Computed values

| crystal | symmetry | system | theory | remark | result | experiment |
|---|---|---|---|---|---|---|
| Ge3Sn2Pb3 | Fmm2 | - | PBEsol | - | density of states within about 0.4 eV of the Fermi energy 0.191 states/eV per atom | - |
| LiTl2TiCl6 | - | (10-10)-oriented film, about 12 Å thick, orientation given in the ordered crystal's axes, with bromine in place of the outermost chlorine | PBEsol | - | density of states within about 0.2 eV of the Fermi energy 0.616 states/eV per atom; DOS spin polarization near EF 100 %; maximum atom-resolved spin moment 0.807 μ_B | - |
| Ti2MoAl3 | - | (100)-oriented film, about 8 Å thick, orientation given in the ordered crystal's axes, with germanium in place of the outermost aluminum | vdW-DF-cx | - | electron work function 3.8 eV | - |
| RbSmC2O6 | C2/c | - | PBEsol | - | V/N 14 Å³/atom | - |
| orthorhombic MgYRh | Pnma | - | SevenNet-0 (machine-learned potential) | without LO-TO splitting | top zone-centre optical mode 251 cm⁻¹ | - |
| MnFe2Al | F-43m | neutral Fe vacancy (next to 4 Al and 4 Fe), 32-atom cell, from the pure elements | rMS-RPBEl | doubtful: it includes the strain energy of another functional's geometry | energy of formation -4.2 eV | - |
| cubic CaAuAgIn | F-43m | - | PET-OMAD-S (machine-learned potential) | - | formation energy per atom -0.5 eV atom⁻¹ | - |
| SrTl | Pm-3m | (110) surface, 8.5 Å film | r2SCAN+D3(BJ) | - | E_surf 0.7 J/m2 | - |
| monoclinic ordered In0.5Ga1.5NAs | Pm | As(N)^× defect (next to 3 Ga and 1 In), pure-element reservoirs, 32-atom supercell | PET-OMat-S (machine-learned potential) | - | energy of formation -1.0 eV | - |
| PbReF6 | R-3 | neutral Re interstitial, 32-atom cell, from the pure elements | LDA | doubtful: it includes the strain energy of another functional's geometry | energy of formation 3.3 eV | - |
| monoclinic Y4N2Te3 | C2/m | (010)-oriented surface, 6.1 Å slab | HLE16 | - | CBM depth below vacuum 4.0 eV | - |
| orthorhombic ordered Cd0.4Zn0.6S0.8Se0.2 | Imm2 | (100)-oriented surface, 7.9 Å slab | optPBE-vdW | - | theoretical Eg (direct) 1.798 eV | - |
| rhombohedral Zr2ZnN | R-3m | (11-20)-oriented surface, 9.8 Å slab | HISS+SOC | - | electron work function 3.2 eV | - |
| Y3Pd8Cu | Cm | neutral C interstitial, 36-atom cell, from the pure elements | HSE06 | doubtful: it includes the strain energy of another functional's geometry | energy of formation 1.2 eV | - |
| cubic Mn3BeSe4 | P-43m | - | HSE06 | not the ground state | magnetic moment per atom 1.9 Bohr magnetons per atom | - |
| tetragonal Sc5SnBi4 | I4/m | - | PET-MAD-S 1.6 (machine-learned potential) | - | compression modulus 60 GPa | - |
| Hf3S2Se3Te | Cm | neutral Te-on-S antisite (site 2 of 2), 27-atom cell | M06-SX | - | theoretical largest gap near EF 0.876 eV; theoretical energy separation between the highest filled and lowest empty states 0.876 eV | - |
| MgScAu2 | Fm-3m | neutral Mg vacancy, 64-atom cell, from the pure elements | r2SCAN+SOC | doubtful: it includes the strain energy of another functional's geometry | energy of formation 1.9 eV | - |
| Pd3Au4Cu | C2/m | (010) surface, 10.0 Å film | LDA | doubtful | density of states within about 0.2 eV of the Fermi energy 0.431 states/eV per atom | - |
| rhombohedral Mg2CdZn4O7 | R3m | V(Zn)^× defect (site 1 of 4), pure-element reservoirs, 42-atom supercell | PET-OMat-S (machine-learned potential) | - | energy of formation 5.5 eV | - |
| cubic AlN | Fm-3m | - | PBEsol | - | theoretical largest gap near EF 4.545 eV; theoretical energy separation between the highest filled and lowest empty states 4.545 eV | AlN (2H, P63mc): band gap 6.2 eV (direct) |
| cubic RhIn2 | Fm-3m | - | PET-MAD-S 1.6 (machine-learned potential) | - | Voigt–Reuss–Hill shear modulus 23.57 GPa; VRH Young's modulus 65.65 GPa; elastic stiffness c11 141.5 GPa; elastic stiffness c12 82.51 GPa; elastic stiffness c44 20.28 GPa; Hill-averaged Poisson ratio 0.393 | - |
| monoclinic Ge2SnF8 | C2/m | atomically thin sheet, N = 3 layers | HSE06 | - | theoretical Eg (direct) 4.780 eV; hole effective mass mh* harmonically averaged over directions 2.240 m_0 | - |
| Sr2PdCuAs4 | - | (110) film, about 8 Å thick (on the ordered crystal's own axes), with Pt for the outermost Pd | optB88-vdW | - | electron work function 4.0 eV | - |